Simulation summary

C (space group Fd-3m), Ni on C's site, net spin 2 μB at charge 0 and 3 μB at charge -1
functional: HSE06
remark: the spin is unsure
acceptor ionization energy (0/−): 2.56 eV
(0/−) acceptor level below the conduction band: 2.74 eV
lab value: C (diamond, Fd-3m): defect level above the valence band 3 eV (for Ni, substitutional Ni, 0/- transition (acceptor), photo-EPR)

2H-WSe2 (space group P63/mmc), interstitial Co
functional: DD-RSH-CAM
remark: a lower state may be missing; less sure for a partly filled d or f shell; this method missed its lab check
(2+/+) double donor level above the valence band: 0.50 eV
(2+/+) double donor level below the conduction band: 1.01 eV
(+/0) donor level above the valence band: 1.43 eV
donor ionization energy (+/0): 0.08 eV

beta-gallium sesquioxide (space group C2/m, #12), Te substitutional on O, at the O site with 3 Ga neighbors (average distance 1.91 Å), spin moment 1 μB in the +5 charge state and 0 μB in the +4 charge state
functional: HSE06
remark: it has rearranged away from the named sites; one charge is never the lowest (negative U); the same atoms are lower as another defect; an unsure charge correction
(5+/4+) transition level above the valence band: 1.08 eV
(5+/4+) transition level below the conduction band: 3.13 eV

O at an interstitial site in amorphous Ga-Zn oxide (Ga:Zn = 1:1 at. ratio), site with a peroxide configuration at q = 0, O–Ga and O–Zn bonds of 1.91 and 2.00 Å on one O and 1.89 and 2.32 Å on the other, respectively
functional: r2SCAN
remark: a learned potential made the glass; not checked against measurements, and a related check on crystals missed; one site in one model
(0/2−) transition level above the valence band: 0.45 eV

beta-trisilicon tetranitride (space group P63/m, #176), Rh substitutional on Si, total magnetic moment 1 μB for q = -2 and 0 μB for q = -3, metastable configuration at q = -2
functional: DD-r²SCAN
remark: one charge is never the lowest (negative U); the spin is unsure
(2−/3−) triple acceptor level above the valence band: 5.21 eV
(2−/3−) triple acceptor level below the conduction band: 1.74 eV

B-ditantalum pentoxide, Cl substitutional on O, Wyckoff position 4e, coordinated by 2 Ta at 1.91 Å on average
functional: r²SCAN with HSE06 band edges + a polaron self-interaction correction
remark: the host's gap is unsure; this method missed its lab check
(+/0) donor level above the valence band: 4.33 eV
donor ionization energy (+/0): 0.41 eV

sinoite (disilicon dinitride oxide), F substitutional on O
functional: r²SCAN with HSE06 band edges
remark: the carriers may be the host's own; the host's gap may be too narrow; the carriers probably lie mostly on the host's atoms; this method missed its lab check
(+/−) transition level above the valence band: 3.86 eV
(+/−) transition level below the conduction band: 2.75 eV

4H-carborundum (space group P63mc, #186), S substitutional on Si, Si(k) site, total magnetization 1 μ_B (q = -1) and 0 μ_B (q = -2)
functional: HSE06
(−/2−) double acceptor level above the valence band: 3.04 eV
(−/2−) double acceptor level below the conduction band: 0.10 eV

baddeleyite-type hafnium(IV) oxide, Na substitutional on Hf
functional: DD-RSH-CAM
(+/0) donor level above the valence band: 1.43 eV
donor ionization energy (+/0): 5.35 eV
acceptor ionization energy (0/−): 2.23 eV
(0/−) acceptor level below the conduction band: 4.56 eV
(−/3−) transition level above the valence band: 2.36 eV
(−/3−) transition level below the conduction band: 4.42 eV

added Be atom in a-SiCN:H (H content 39 at.%), average of the lowest-energy sites of the cells
functional: r2SCAN
remark: not checked against measurements; the glass is a bond-switching model
(2+/0) transition level above the valence band: 0.91 eV

zinc-blende indium monoarsenide, Au substitutional on In
functional: HSE06
remark: spin-orbit coupling matters here, and is left out; may be too deep; less sure for a partly filled d or f shell; a charge may not be stable; this method missed its lab check
acceptor ionization energy (0/−): 0.38 eV
(0/−) acceptor level below the conduction band: 0.05 eV

lead zirconate titanate 50/50 (space group R3m, #160), Ru substitutional on Ti
functional: r²SCAN with HSE06 band edges
remark: less sure for a partly filled d or f shell; a charge may not be stable; the host's gap is unsure
(4+/3+) transition level above the valence band: 0.33 eV
(4+/3+) transition level below the conduction band: 3.55 eV
(3+/2+) triple donor level above the valence band: 0.41 eV
(3+/2+) triple donor level below the conduction band: 3.46 eV
(2+/+) double donor level above the valence band: 0.44 eV
(2+/+) double donor level below the conduction band: 3.44 eV

Zr substitution at Mo paired with a neighbouring H adatom, free-standing 2D 2H-MoS2
functional: rev-vdW-DF2
remark: the same atoms are lower as another defect; such values missed their lab check
(+/0) donor level above the valence band: -0.23 eV
donor ionization energy (+/0): 1.95 eV
Fermi-level position of the +1/0 charge-state transition, with the vacuum level as zero: -6.39 eV
acceptor ionization energy (0/−): 0.64 eV
(0/−) acceptor level below the conduction band: 1.09 eV
Fermi-level position of the 0/-1 charge-state transition, with the vacuum level as zero: -5.52 eV

hexagonal cadmium monosulfide, B substitutional on S
functional: G₀W₀@r²SCAN + r²SCAN+rVV10 relaxation energies
remark: not converged with the cell's size; not checked against measurements
(3+/+) transition level above the valence band: 0.94 eV

zinc-blende AlP (space group F-43m), interstitial H
functional: r²SCAN with HSE06 band edges
(+/−) transition level above the valence band: 1.40 eV
(+/−) transition level below the conduction band: 0.89 eV

α-germanium, As interstitial
functional: r²SCAN with HSE06 band edges
remark: an unsure finite-size correction; a lower state may be missing; spin-orbit coupling matters here, and is left out; a charge may not be stable; this method missed its lab check
(+/0) donor level above the valence band: 0.36 eV
donor ionization energy (+/0): 0.40 eV
acceptor ionization energy (0/−): 0.38 eV
(0/−) acceptor level below the conduction band: 0.38 eV